Crystal; Symmetry; System; Theory; Result
CaMgPd; Pnma; (101) facet; RPBE; "adsorption energy of O by RPBE -1.96 eV; adsorption energy of C by RPBE 3.25 eV; adsorption energy of C less that of O by RPBE 5.208 eV"
YThN2; P4/mmm; (110) facet; RPBE; adsorption energy of O by RPBE -1.23 eV
C11b Zr2Pd; -; (001) facet; RPBE; "adsorption energy of O by RPBE -2.26 eV; adsorption energy of CO by RPBE -1.67 eV; adsorption energy of O less that of CO by RPBE -0.598 eV"
Zr2Fe3Si; P63/mmc; (11-20) facet, slab: large; RPBE; adsorption energy of O by RPBE -2.385 eV
YNiO3; Pnma; (112) surface; RPBE; "adsorption energy of O by RPBE 2.36 eV; adsorption energy of Cl by RPBE 0.16 eV; adsorption energy of O less that of Cl by RPBE 2.19 eV"
LaGaBi2; P6/mmm; (30-31) surface; RPBE; "adsorption energy of O by RPBE -0.71 eV; adsorption energy of CO by RPBE -0.52 eV; adsorption energy of O less that of CO by RPBE -0.19 eV"
MoAlB MAB phase; -; (010) facet; RPBE; "adsorption energy of O by RPBE -1.39 eV; adsorption energy of C by RPBE 1.82 eV; adsorption energy of C less that of O by RPBE 3.22 eV"
Zr2BN; R-3m; (10-14) facet, slab: large; RPBE; adsorption energy of O by RPBE -1.815 eV